Calculated properties

Crystal & Symmetry & Method & B0 [GPa] \\
\hline
K₂MgSiTe₂Se₂ & P-42₁m, tetragonal & r²SCAN+rVV10 & 24 \\